DFT results

| Formula | Symmetry | Case | Method | Total magnetic moment per cell [μ_B] | Maximum spin magnetic moment on a single atom [μ_B] |
|---|---|---|---|---|---|
| K2FeGeTe4 | I-42m | point defect Cu_Fe, site fraction 1/4 | HSE06 | 13 | 3.865 |